Calculated properties

- chalcopyrite zinc germanium dinitride, ε_biax = +1% in the (001) plane, all other strains zero: DFT-PBEsol lowest optical phonon at the zone centre (negative if imaginary) 164.7 cm⁻¹
- CrB-type yttrium monosilicide, -1.5% biaxial strain parallel to (100): DFT-PBEsol volume 20.6 Å³ per atom
- NaLiScMnSe4 (space group P2/m): DFT-PBEsol net magnetic moment 0.50 μB per atom
- MgCdO2 (space group R-3m): DFT-HSE06 calculated band gap 2.90 eV
- Zr3N2O3 (space group Cmcm): DFT-PBEsol (remark: without LO-TO splitting) highest zone-center phonon frequency 699 cm⁻¹
- InGa3Te2Se2 (space group R3m), ε_biax = +1% in the (0001) plane, all other strains zero: PBEsol+D3(BJ) (remark: doubtful: the gap is so narrow that the bands may be crossed or inverted) calculated band gap 0.05 eV
- Sr3Ti2ZrO9 (space group P-3m1), +1.2% biaxial strain parallel to (0001): DFT-PBEsol (remark: without LO-TO splitting) highest zone-center phonon frequency 825 cm⁻¹
- CaNiCu (space group Imma): HSEsol calculated band gap 0.00 eV
- Y2TiIn2 (space group Immm): DFT-PBEsol lowest optical phonon at the zone centre (negative if imaginary) 60.13 cm⁻¹
- Sc6Se5S (space group P-62m): DFT-PBEsol volume 19.4 Å³ per atom
- VPbO2 (space group R-3m), uniaxial strain ∥ [1-100]: +1%: CHGNet 0.3.0 (machine-learned potential) volume 15.0 Å³ per atom
- FrYO2 (space group P63/mmc): HSE03+SOC lowest optical phonon at the zone centre (negative if imaginary) 32.16 cm⁻¹
- La2CoNiSe6 (space group R-3): rSCAN density of states within about 0.4 eV of the Fermi level 0.517 states/eV per atom
- W3VGeSi7 (space group P4mm): DFT-PBEsol resistivity at 300 K 22.7 μΩ cm
- Rh5Cd (space group P4/mmm): DFT-r2SCAN lattice constant a 2.738 Å, lattice constant c 11.64 Å, density 11.93 g/cm³, mean distance to the nearest neighbour 2.672 Å, mean distance from Cd to its 12 nearest neighbours 2.830 Å
- Pt2CuAl4 (space group P4/mmm): DFT-PBEsol formation energy -0.76 eV per atom